First-principles data

Within r²SCAN, monoclinic Zn₁₆Hf₇WO₃₂ (C2/m) is found to have a bulk elastic modulus of 108 GPa.
rhombohedral BiSc₁₅W₁₆N₄₈ (R3) was studied in r²SCANh, where its volume per atom equals 11.6 A^3/atom.
PtN2 (Pa-3) was studied in r²SCAN, where its density ρ equals 13.23 g cm⁻³, its energy relative to competing phases equals 359 meV/atom and its energy of cohesion equals 4.74 eV atom⁻¹.
monoclinic BiTiO₃Br (C2/m) was studied in HSE, where its calculated energy gap equals 3.45 eV.
cubic Ho₂Sn₂O₇ (Fd-3m) was studied in r²SCAN, where its density ρ equals 8.11 g cm⁻³ and its energy relative to competing phases equals -57 meV/atom.
Within r²SCAN, cubic ScHfRh₂ (Fm-3m) is found to have a volume per atom of 16.9 A^3/atom.
Within r²SCAN, hexagonal Zr₂Si(11-20) (P-62m) is found to have a γ_surf of 2.04 J/m².
orthorhombic Mg₂ZnO₃ (Immm) was studied in HSE, where its magnetization M equals 0.00 μB per atom.